DFT results

## PbZrO3 (#221), pressurized to 6 GPa
rSCAN results
calculated minimum direct band gap: 2.884 eV

## YLuO3 (#156), +2.4% uniaxial deformation along [0001]
GW (G0W0@PBE) results
remark: doubtful: the result may have an error that comes from the set-up or the analysis
calculated minimum direct band gap: 4.395 eV

## Ga3AlAs3P (#6)
DFT-PBE results
calculated minimum direct band gap: 0.971 eV

## Sn2S3Se (Pmc21)
HSE06@PBE results
calculated minimum direct band gap: 1.536 eV

## rock-salt PbSe (#225), pressurized to 2 GPa
GW (G0W0@PBE) results
calculated minimum direct band gap: 0.608 eV
experiment: PbSe (rocksalt, Fm-3m) at ambient pressure: smallest direct gap = 0.29 eV (300 K, direct)

## BaSr2Ti3O9 (#164)
DFT-PBEsol results
calculated minimum direct band gap: 2.042 eV

## GeSi7 (R3m)
SCAN results
calculated minimum direct band gap: 1.683 eV

## AlBN2 (#156), ε_biax = -2.4% in the (0001) plane
WC results
calculated minimum direct band gap: 4.971 eV

## YAlBN3 (#156)
DFT-PBE results
calculated minimum direct band gap: 2.005 eV

## LiScS2 (P3m1), +1.5% biaxial strain in the (0001) plane
PBE+D3(BJ) results
calculated minimum direct band gap: 1.686 eV

## SnO, sheet, +4% uniaxial strain in its plane, at right angles to a shortest lattice vector, other dimensions held
rSCAN results
remark: doubtful: it relaxed to a cell whose proportions differ from the given one's by over 8%
calculated minimum direct band gap: 3.055 eV

## tetragonal perovskite BaTiO3, -0.5% uniaxial deformation along [100]
DFT-HSE06 results
calculated minimum direct band gap: 3.682 eV
experiment: unstrained BaTiO3 (tetragonal, P4mm): smallest direct gap = 3.13 eV (single crystal, 298 K, from k^2 extrapolation, optical absorption edge)